Calculated properties

r²SCAN predicts that the (100) Cu2AlBSe4 surface (space group I-4) (d_slab = 10.8 Å) has an ionization energy of 5.66 eV.